Calculated properties

compound  case  theory  remark  result
the reaction SiH2Cl2* → SiH2Cl* + Cl* on Si-terminated NiSi2(111)  -  optB88-vdW//rev-vdW-DF2  not checked against measurements  reaction energy with each species adsorbed separately -0.86 eV
amorphous TiO<sub>2</sub> with 4.1 OH/nm²  reaction [C5H7O2]* + MoCl5 → Cl* + [C5H7O2]MoCl4* at a full inhibitor layer of acetylacetone (enol) (bound by Hacac + OH* → C5H7O2* + H2O; 2.0 per nm²), 1.46 nm² cell  HSE06-D3(BJ)//r2SCAN+rVV10  not checked against measurements; in the adsorbed product the ligand only bridges to the surface; one patch of a glass that a learned potential made  final-state energy with products adsorbed, relative to reactants at infinite separation -1.22 eV
pristine W(110)  reaction SiH3(NiPr2) → SiH2(NiPr2)* + H* (SiH3(NiPr2) = (diisopropylamino)silane), 1.13 nm² cell  r2SCAN+rVV10  not checked against measurements; other bonds change too  final-state energy with products adsorbed, relative to reactants at infinite separation -4.10 eV
surface dissociation step SiH<sub>3</sub>Cl* + * → SiH<sub>3</sub>* + Cl* on Co/Si-terminated CoSi(100)  -  r2SCAN+rVV10//rev-vdW-DF2  not checked against measurements; the slab's lower magnetic state isn't used  reaction energy with each species adsorbed separately -0.15 eV
amorphous SiBCN with 8% H (modelled as Si28B24N54C8H10)  reaction B-C + HF → B-F + H-C of one molecule with one B-C bond, mean over 3 typical bonds  r2SCAN on r2SCAN+rVV10 geometries  the same calculation in r2SCAN+rVV10 missed its lab check on reaction energies; the glass is a bond-switching model; this glass's gap and easiest reactions may be those of defects; many such bonds gave no path  ΔE<sub>rxn</sub> (vs. free molecule + empty glass, negative = favourable) -0.61 eV
pristine Cu(111)  reaction RuO4 → RuO3* + O* at a full inhibitor layer of ethanethiol (bound by EtSH → C2H5S* + ½ H2; 6.1 per nm²), less one molecule per cell,, 1.48 nm² cell  r2SCAN+rVV10  not checked against measurements  final-state energy with products adsorbed, relative to reactants at infinite separation -2.50 eV
the reaction Ta(CH2)(CH3)* → Ta(CH3)* + CH2* on Si-terminated TaSi2(10-12)  -  optB88-vdW//rev-vdW-DF2  this method puts whole depositions too far uphill; the surface itself rearranges  reaction energy with each species adsorbed separately 0.03 eV
reaction CH<sub>2</sub>CO* + O* → CHCO* + OH* on the Rh(111) surface  -  rev-vdW-DF2  not checked against measurements  reaction energy with each species adsorbed separately 0.12 eV
amorphous InGaZnO4 with 6.9 OH per nm²  reaction O-H* + O-Zr(NEtMe)3* → (O)2Zr(NEtMe)2* + HNEtMe (later ligand exchange; following O-H* + Zr(NEtMe)4 → O-Zr(NEtMe)3* + HNEtMe; the grafted Zr is bonded to one O and one OH of the surface), 1.16 nm² cell  r2SCAN+rVV10  not checked against measurements; one patch of a glass that a learned potential made  reaction energy to the separated products at the best site found 0.49 eV
surface reaction MoO(NH)Cl<sub>4</sub>(ads) → MoO(HCl)NCl<sub>3</sub>(ads) on Mo/N-terminated β-Mo<sub>2</sub>N(001)  -  r2SCAN+rVV10//rev-vdW-DF2  this method puts whole depositions too far uphill  reaction energy with each species adsorbed separately 0.35 eV
amorphous Si<sub>3</sub>N<sub>4</sub>, surface groups: 4.3 NH<sub>2</sub>/nm² + 4.3 NH/nm²  reaction N-H* + MoO2Cl2 → N-MoO2Cl* + HCl at a full inhibitor layer of butylamine (bound by BuNH2 → C4H11N*; 1.7 per nm²), 1.16 nm² cell  r2SCAN+rVV10  not checked against measurements; its edge-sharing tetrahedra may be unusually reactive; one patch of a glass that a learned potential made; the separated products may be too high; the slab has a lower form  ΔE<sub>rxn</sub> (separated reactants → separated products) -0.25 eV
bare TiN(100) slab  reaction Et2S → C2H5S* + C2H5* (Et2S = diethyl sulfide), 1.16 nm² cell  RPBE//r2SCAN+rVV10  not checked against measurements  reaction energy before product desorption, relative to the separated reactants, with the surface annealed -0.12 eV